With r²SCAN, we obtain for the Σ43 (335)[1-10] symmetric tilt grain boundary in fluorite CoSi2 a smallest distance between two Co atoms of 2.55 angstrom, a d_min(Co-Si) of 2.20 angstrom and a smallest distance between two Si atoms of 2.33 angstrom.